{"formula": "rhombohedral Au4InGa2", "sg": "R-3m", "case": "(10-11)-oriented surface, 10.9 Å thick film", "xc": "r2SCAN+SOC", "remark": "doubtful: it includes the strain energy of another functional's geometry", "surface energy per unit area [J/m²]": 0.60}
{"formula": "tetragonal Ta4MoCr", "sg": "P4/mmm", "case": "(110)-oriented surface, 8.9 Å thick film", "xc": "GGA-PBEsol", "surface energy per unit area [J/m²]": 2.77}
{"formula": "Ta4CN", "sg": "C2/m", "case": "(010) surface, 7.7 Å film", "xc": "r²SCAN", "surface energy per unit area [J/m²]": 3.35}
{"formula": "η-AuSn4", "sg": "Ccce", "case": "(010)-oriented surface, 17.6 Å thick film", "xc": "HSEsol", "remark": "doubtful: it includes the strain energy of another functional's geometry", "surface energy per unit area [J/m²]": 0.48}
{"formula": "tetragonal CeSF", "sg": "P4/nmm", "case": "(001)-oriented surface, 13.8 Å thick film", "xc": "GGA-PBEsol", "surface energy per unit area [J/m²]": 0.59}
{"formula": "orthorhombic Ta6W5Mo", "sg": "Immm", "case": "(010)-oriented surface, 20.4 Å thick film", "xc": "EAM (force field)", "surface energy per unit area [J/m²]": 2.25}
{"formula": "orthorhombic Ca2GeP2", "sg": "Cmc21", "case": "(100)-oriented surface, 5.7 Å thick film", "xc": "PBEsol+D3(BJ)", "remark": "doubtful: it includes the strain energy of another functional's geometry", "surface energy per unit area [J/m²]": 1.09}
{"formula": "tetragonal InAl8", "sg": "I4/mmm", "case": "(100)-oriented surface, 17.6 Å thick film", "xc": "GGA-PBEsol", "surface energy per unit area [J/m²]": 1.01}
{"formula": "Ta3Nb2VC6", "sg": "C2/m", "case": "(010) surface, 9.3 Å film", "xc": "HSE", "remark": "doubtful: it includes the strain energy of another functional's geometry", "surface energy per unit area [J/m²]": 3.38}
{"formula": "monoclinic Ca3Mg2Ga4", "sg": "C2/m", "case": "(110)-oriented surface, 12.4 Å thick film", "xc": "GGA-PBEsol", "surface energy per unit area [J/m²]": 0.90}
{"formula": "trigonal ZrTaCSn", "sg": "P-3m1", "case": "(10-10)-oriented surface, 11.4 Å thick film", "xc": "r²SCAN", "surface energy per unit area [J/m²]": 2.42}
{"formula": "ZrMnPt2", "sg": "I-4m2", "case": "(100) surface, 5.9 Å film", "xc": "r²SCAN", "remark": "doubtful: it includes the strain energy of another functional's geometry", "surface energy per unit area [J/m²]": 2.22}
{"formula": "Ag2Cu7", "sg": "P-31m", "case": "(11-20) surface, 6.8 Å film", "xc": "BEEF-vdW", "remark": "doubtful: it includes the strain energy of another functional's geometry", "surface energy per unit area [J/m²]": 1.14}
{"formula": "SnZrS3", "sg": "Pnma", "case": "(010) surface, 5.5 Å film", "xc": "DFT-LDA", "remark": "doubtful: it includes the strain energy of another functional's geometry", "surface energy per unit area [J/m²]": 0.73}
{"formula": "orthorhombic Mn5Ga6", "sg": "Immm", "case": "(001)-oriented surface, 5.9 Å thick film", "xc": "MACE-MPA-0 (machine-learned potential)", "surface energy per unit area [J/m²]": 1.11}
{"formula": "monoclinic AgZn4", "sg": "C2/m", "case": "(110)-oriented surface, 10.5 Å thick film", "xc": "HSEsol", "remark": "doubtful: it includes the strain energy of another functional's geometry", "surface energy per unit area [J/m²]": 0.94}
{"formula": "tetragonal W5Mo3", "sg": "P4/mmm", "case": "(110)-oriented surface, 11.1 Å thick film", "xc": "GGA-PBEsol", "surface energy per unit area [J/m²]": 3.44}
{"formula": "monoclinic PtGeSb", "sg": "P21/c", "case": "(001)-oriented surface, 8.8 Å thick film", "xc": "GGA-PBEsol", "surface energy per unit area [J/m²]": 0.99}
{"formula": "tetragonal HfIn2", "sg": "I41/amd", "case": "(001)-oriented surface, 6.7 Å thick film", "xc": "r2SCAN+SOC", "remark": "doubtful: it includes the strain energy of another functional's geometry", "surface energy per unit area [J/m²]": 1.26}
{"formula": "monoclinic LiAuS2", "sg": "C2/m", "case": "(010)-oriented surface, 12.4 Å thick film", "xc": "r²SCAN", "surface energy per unit area [J/m²]": 1.00}
{"formula": "trigonal Sn3SeTe2", "sg": "P-3m1", "case": "(11-20)-oriented surface, 8.7 Å thick film", "xc": "revTPSS", "remark": "doubtful: it includes the strain energy of another functional's geometry", "surface energy per unit area [J/m²]": 0.27}
{"formula": "cubic Cs2SiH6", "sg": "Fm-3m", "case": "(110)-oriented surface, 8.9 Å thick film", "xc": "r²SCAN", "surface energy per unit area [J/m²]": 0.21}
{"formula": "orthorhombic Ca2PtAu", "sg": "Amm2", "case": "(010)-oriented surface, 3.9 Å thick film", "xc": "HSE", "remark": "doubtful: it includes the strain energy of another functional's geometry", "surface energy per unit area [J/m²]": 0.80}
{"formula": "tetragonal HfZr2Ga2", "sg": "P4/mbm", "case": "(100)-oriented surface, 7.2 Å thick film", "xc": "r2SCAN+SOC", "remark": "doubtful: it includes the strain energy of another functional's geometry", "surface energy per unit area [J/m²]": 2.22}
{"formula": "orthorhombic Pu2Pt", "sg": "Pnma", "case": "(001)-oriented surface, 9.2 Å thick film", "xc": "GGA-PBEsol", "surface energy per unit area [J/m²]": 1.19}
{"formula": "orthorhombic Ni3Cu2Ga", "sg": "Cmmm", "case": "(010)-oriented surface, 10.9 Å thick film", "xc": "r²SCAN", "surface energy per unit area [J/m²]": 2.22}
{"formula": "Cd2OS", "sg": "Cmc21", "case": "(110) surface, 7.0 Å film", "xc": "MS-B86bl", "remark": "doubtful: it includes the strain energy of another functional's geometry", "surface energy per unit area [J/m²]": 0.21}
{"formula": "tetragonal V4CrIr5", "sg": "P4/mmm", "case": "(101)-oriented surface, 10.7 Å thick film", "xc": "r²SCAN", "surface energy per unit area [J/m²]": 2.92}
{"formula": "monoclinic Cd2HgZn2S5", "sg": "Cm", "case": "(010)-oriented surface, 7.9 Å thick film", "xc": "r²SCAN", "surface energy per unit area [J/m²]": 0.41}
{"formula": "trigonal In2Ga2AsSb3", "sg": "P3m1", "case": "(11-20)-oriented surface, 6.6 Å thick film", "xc": "MACE-MPA-0 (machine-learned potential)", "surface energy per unit area [J/m²]": 0.31}
{"formula": "TaO", "sg": "Pm-3m", "case": "(110) surface, 12.8 Å film", "xc": "GGA-PBEsol", "surface energy per unit area [J/m²]": 2.96}
{"formula": "monoclinic BaAgInP2", "sg": "C2/m", "case": "(110)-oriented surface, 8.1 Å thick film", "xc": "BLYP", "remark": "doubtful: it includes the strain energy of another functional's geometry", "surface energy per unit area [J/m²]": 0.34}